Simulation summary

When In3GaSb2P2 in Cmm2, no. 35 (at 4 GPa) is calculated with PET-OMAD-S (machine-learned potential), the lowest optical phonon frequency at Γ (imaginary shown as negative) is 10.38 1/cm. When TaSi2 (tantalum disilicide) in I4/mmm, no. 139 is calculated with optB88-vdW, the lowest optical phonon frequency at Γ (imaginary shown as negative) is 252.5 1/cm. We ran GFN1-xTB (tight binding) on GeSi8C in Imm2 and found that its lowest optical phonon frequency at Γ (imaginary shown as negative) is 81.79 1/cm. When GaAlSbBi in P3m1, no. 156 (-1.5% biaxial strain in the (0001) plane) is calculated with DFT (PBE), the lowest optical phonon frequency at Γ (imaginary shown as negative) is 31.58 1/cm.